| formula | symmetry | method | lowest optical phonon at the zone centre (negative if imaginary) [cm⁻¹] |
|---|---|---|---|
| TiNbMoRu | F-43m | r2SCAN | 199.6 |